Formula & Space group & System & Functional & Result \\
\hline
rhombohedral NaCl3 & R-3m & -1% strain applied along the [1-100] axis & DSH & calculated minimum direct band gap 5.521 eV \\
InGaF6 & R-3 & - & hybrid DFT (HSE06) & calculated minimum direct band gap 6.868 eV \\
Pb2ZnGe2O7 & P-421m & at 9 GPa & DD-RSH-CAM & calculated minimum direct band gap 4.211 eV; median optical excitation energy 10.09 eV \\
alpha-B2O3 & P3121 & started as P3121 & TPSS & calculated minimum direct band gap 6.961 eV \\
monoclinic GaSiGe2C3N & Pm & - & DFT (r2SCAN) & calculated minimum direct band gap 3.343 eV \\
trigonal AlGa3PAs3 & P3m1 & - & DFT (PBEsol) & calculated minimum direct band gap 0.818 eV \\
orthorhombic TaLiS3 & Pnma & - & evGW0@r2SCAN & calculated minimum direct band gap 1.383 eV \\
Ba2CuInO3S & P4/nmm & - & MN15 & calculated minimum direct band gap 3.373 eV; median optical excitation energy 9.694 eV \\
orthorhombic InSc2YN4 & Pmmm & - & optB88-vdW & calculated minimum direct band gap 0.777 eV \\
tetragonal VSc2AsO8 & I-4 & - & rSCAN & calculated minimum direct band gap 3.097 eV \\
cubic ThCs2I6 & Fm-3m & - & hybrid DFT (HSE06) & calculated minimum direct band gap 4.035 eV \\
orthorhombic IrSeBr & Pmmn & - & HISS & calculated minimum direct band gap 1.316 eV \\